Simulation summary

evGW0@r2SCAN predicts that InGaB<sub>2</sub>As<sub>4</sub> (space group P1) ((001) plane strained biaxially by +1.5%, remaining dimensions unchanged) has a calculated band gap of 0.5 eV.